DFT results

DFT-r2SCAN run on Bi₄CoS₇ (space group C2/m) finished: distance to the next valence band of its spin = 0.25 eV
r2SCAN+U run on AgCoF₄ (space group Cmmm) finished: distance to the next valence band of its spin = 0.00 eV
r2SCAN+U run on BaLa₃Mn₄O₁₀ (space group Cc) finished: distance to the next valence band of its spin = 0.48 eV
DFT-r2SCAN run on AgF₆Ru (space group P3̄1c) finished: distance to the next valence band of its spin = 0.00 eV
r2SCAN+U run on KNiAsO4·H2O (space group Pmn21) finished: distance to the next valence band of its spin = 0.06 eV
r2SCAN+U run on Cu₂FeGaO₄ (space group P3̄m1) finished: distance to the next valence band of its spin = 0.00 eV
DFT-r2SCAN run on Ca₂GaMnS₅ (space group Cmc2₁) finished: distance to the next valence band of its spin = 0.00 eV
r2SCAN+U run on CrF₂MgO₈P₂V (space group P1̄) finished: distance to the next valence band of its spin = 0.05 eV
DFT-r2SCAN run on BaCrCuSe₃ (space group P2₁/m) finished: distance to the next valence band of its spin = 0.01 eV
r2SCAN+U run on BiLa₃Mn₈O₂₀ (space group Pm) finished: distance to the next valence band of its spin = 0.00 eV
r2SCAN+rVV10 run on C₁₈H₂₀B₂F₆MnN₁₂Sb (space group P1̄) finished: distance to the next valence band of its spin = 1.17 eV, distance to the valence top of the other spin = 1.16 eV
DFT-r2SCAN run on GdLiSe₂ (space group R3̄m) finished: distance to the next valence band of its spin = 0.07 eV
DFT-r2SCAN run on Cu₂DyGdO₂Se₂ (space group P4mm) finished: distance to the next valence band of its spin = 0.00 eV
DFT-r2SCAN run on AgO₈PuS₂ (space group C2/m) finished: distance to the next valence band of its spin = 0.16 eV, distance to the valence top of the other spin = 1.37 eV
r2SCAN+U+rVV10 run on Cl₈Fe₂Ir (space group Cm) finished: distance to the next valence band of its spin = 0.02 eV
DFT-r2SCAN run on Mn₂S₄Y (space group P1̄) finished: distance to the next valence band of its spin = 0.00 eV